{"compound": "Rh2InS4(311) surface", "space_group": "Fd-3m, No. 227", "method": "DFT-r2SCAN", "specific surface energy [J/m²]": 0.69}
{"compound": "Be5Co3(131) surface", "space_group": "Cmmm, No. 65", "system": "ISPIN = 1", "method": "DFT-r2SCAN", "specific surface energy [J/m²]": 3.07}